DFT results

Task: estimate the WC result for trigonal Sc2AlN3 in P-3m1 (+2.4% (0001) biaxial strain).
Answer: calculated band gap 0.30 eV

Q: What does DD-r²SCANH give for orthorhombic In3GaP3As in Amm2 (+3% (001) biaxial strain)?
A: The calculated band gap is 0.98 eV.

Task: estimate the r²SCAN50 result for cubic LiTaIrAl in F-43m.
Answer: calculated band gap 3.21 eV

Q: What does AM05 give for wurtzite aluminum monophosphide in P6_3mc (under 6 GPa)?
A: The calculated band gap is 1.81 eV.
Measurements on AlP (F-43m) at ambient pressure find a band gap of 2.45 eV (300 K).

Task: estimate the r²SCANh result for cubic aluminum orthoniobate in F-43m.
Answer: calculated band gap 6.46 eV

Task: estimate the HISS result for Ga3Al2As4Sb in R3m.
Answer: calculated band gap 0.94 eV

Q: What does rVV10 give for monoclinic ScInS3 in P2_1/m?
A: The calculated band gap is 1.47 eV.

Task: estimate the LDA result for orthorhombic ordered CdS0.5Te0.5 in Pmn2_1 (under 1 GPa).
Answer: calculated band gap 0.32 eV

Q: What does HSE06 give for tetragonal RhPt2Pd in P4/mmm?
A: The calculated band gap is 0.00 eV.

Q: What does HSE06 give for cubic MgScCuSn in F-43m?
A: The calculated band gap is 0.00 eV.

Task: estimate the rVV10 result for rhombohedral BaSeSO6 in R3.
Answer: calculated band gap 3.06 eV

Task: estimate the HSE06 result for rhombohedral Ge5SSe2Te2 in R3m.
Answer: calculated band gap 0.37 eV

Q: What does HSE06 give for orthorhombic NbMo4Si in Amm2 (+2% [001] uniaxial strain)?
A: The calculated band gap is 0.00 eV.

Q: What does optB86b-vdW give for tetragonal HfSn3O8 in I-42m?
A: The calculated band gap is 1.73 eV.

Q: What does r2SCAN give for tetragonal BaCoCu2O4 in P4/mmm (cell parameters taken from SrCoCu2O4) (remark: doubtful: the run may have ended in a false, metastable or unconverged electronic or spin state)?
A: The calculated band gap is 0.00 eV.

Task: estimate the rSCAN result for trigonal NbSi5C6 in P3m1.
Answer: calculated band gap 0.00 eV

Q: What does PBEsol+D3(BJ) give for rhombohedral Ba2MgAlBO6 in R3m?
A: The calculated band gap is 3.51 eV.

Task: estimate the HISS+SOC result for monoclinic ordered PtSi0.75Ge0.25 in Pm (-1% [001] uniaxial strain).
Answer: calculated band gap 0.00 eV

Task: estimate the HISS result for rock-salt indium mononitride in Fm-3m (+0.5% [111] uniaxial strain).
Answer: calculated band gap 1.99 eV
In experiments on unstrained InN (wurtzite, P63mc), the band gap is 0.7 eV (298 K, approximate).

Task: estimate the BLYP result for tetragonal Mg6RhAg in I4/mmm.
Answer: calculated band gap 0.00 eV

Q: What does HSE06 give for cubic cesium hexabromohafnate?
A: The calculated band gap is 4.50 eV.

Q: What does PBEsol give for triclinic CuAg3Si2Se6 in P1?
A: The calculated band gap is 0.38 eV.

Q: What does HSE06 give for rhombohedral ordered Mg0.4Cd0.6Se in R-3m?
A: The calculated band gap is 1.14 eV.

Task: estimate the DD-RSH-CAM result for zinc telluride (+2.4% [001] uniaxial strain).
Answer: calculated band gap 2.32 eV
Experimentally, unstrained ZnTe (F-43m) has a band gap of 2.26 eV (298 K).

Q: What does OFR2 give for hexagonal Hf5Ta in P-62m?
A: The calculated band gap is 0.00 eV.

Task: estimate the HISS result for Ag5Al in P4/mmm.
Answer: calculated band gap 0.00 eV

Q: What does r2SCAN give for ScGaN2 in Pmm2 (on the lattice of ScInN2)?
A: The calculated band gap is 1.14 eV.

Q: What does HSE06 give for tetragonal Sc2HfAu in P4/mmm (cell parameters taken from Sc2HfCu)?
A: The calculated band gap is 0.00 eV.

Task: estimate the HSE06 result for La2C2N4ClF in Pm.
Answer: calculated band gap 4.55 eV

Q: What does TM give for D022 VNi3 (+1.5% (001) biaxial strain)?
A: The calculated band gap is 0.00 eV.

Task: estimate the HSE06 result for orthorhombic RuNiGaMg in Pmmm.
Answer: calculated band gap 0.00 eV

Q: What does SCAN0 give for tetragonal Ga2NAs in P-4m2 (+4.5% shear deformation between [110] and [001])?
A: The calculated band gap is 1.37 eV.